With PBEsol ΔSCF on r2SCAN+rVV10 geometries, we obtain for a surface Mo atom (bonded to 10 Mo, and to Cl of the adsorbate; level with the adsorbate-free surface's top heavy atom; one of 6 alike) beside reacted Cl2 (split into 2 × Cl (on Mo)) on clean Mo(110) surface (coverage = 0.89/nm2) (remark: other products may be lower) a Mo 3d5/2 BE (vs. EF, one-point calibration to experiment) of 227.73 eV and a Mo 3d5/2 binding energy shift relative to the substrate peak of -0.16 eV.